Calculated properties

Compound; Case; Method; Remark; O 1s BE shift (initial state only) vs. mean O BE of the defect-free film [eV]; Initial-state O 1s core-level shift (CLS) from the same atom's binding energy in the pristine structure [eV]
InGaZnO4 in the amorphous state; "O atom (bonded to 3 In and 1 Zn; 3.34 Å from the defect) at an O vacancy (charge 0; the missing O was bonded to 1 In, 1 Ga and 1 Zn; nearest metals Ga at 1.7 Å, Zn at 1.8 Å, In at 2.4 Å, Zn at 3.2 Å and In at 3.4 Å)"; r2SCAN; "not checked against measurements; a learned potential made the glass; with the core hole its sign may differ"; -0.14; 0.06